Formula	Space group	System	Functional	Remark	Result
Au7In2Ga2	C2/m, No. 12	pressurized to 15 GPa	SOGGA	-	near-Fermi-level density of states (DOS, window half-width ≈ 0.4 eV) 0.277 states/eV per atom
Sb2Ga2SSe5	P-3m1	+1% uniaxial strain along [11-20]	HSE06+D3(BJ)	-	near-Fermi-level density of states (DOS, window half-width ≈ 0.2 eV) 0.098 states/eV per atom
YAuO2	P63/mmc, No. 194	under biaxial strain of +0.5% in the (0001) plane	CHGNet 0.3.0+D3(BJ) (machine-learned potential)	-	mean atomic volume 16.6 Å3/atom
C5FeO5	C2/c, No. 15	under biaxial strain of -2% in the (001) plane	PET-OMat-S+D3(BJ) (machine-learned potential)	-	E_strained − E_unstrained 0.671 meV atom⁻¹; mean in-plane stress σ_∥ (positive = tensile) -0.287 GPa
Nb3VCo2Si4	C2, No. 5	-	r²SCAN	-	bulk modulus B 218 GPa
Mn13Fe3	Amm2	-2.4% biaxial strain in the (100) plane	MEAM (force field)	-	mean atomic volume 12.2 Å3/atom
Lu6TeSSe	Cm, No. 8	-	PET-OMat-S (machine-learned potential)	-	min. optical phonon freq. at Γ (imag. as negative) 41.77 cm^-1
NaCa2Ga4	Immm, No. 71	under biaxial strain of -1.5% in the (100) plane	vdW-DF-cx	-	calculated band gap 0.00 eV
CaMg2Hg3O6	C2/m, No. 12	-	r²SCAN	-	calculated band gap 2.56 eV
Y5Mo2S12	C2/m, No. 12	-	r²SCAN	-	mean atomic volume 22.8 Å3/atom
PtHgF6	R-3, No. 148	-	SevenNet-l3i5+D3(BJ) (machine-learned potential)	-	min. optical phonon freq. at Γ (imag. as negative) 85.32 cm^-1
HfTiSnS6	R-3, No. 148	uniaxial strain ∥ [11-20]: +1.5%	rev-vdW-DF2	doubtful: the gap is so narrow that the bands may be crossed or inverted	calculated E_g^dir 0.634 eV
InAl7As7P	Cm, No. 8	pressurized to 2 GPa	r²SCAN	-	harmonic mean of the directional hole effective masses 0.311 m_e
AgHfBi2Te4	P2/m, No. 10	pressurized to 2 GPa	rMS-RPBEl	-	near-Fermi-level density of states (DOS, window half-width ≈ 0.2 eV) 0.842 states/eV per atom
ordered Cd0.75Zn0.25Se	R3m, No. 160	-	LDA	-	bulk modulus B 66 GPa
Ir3NiSi2	I-42d, No. 122	-	r²SCAN	-	formation enthalpy -0.55 eV/atom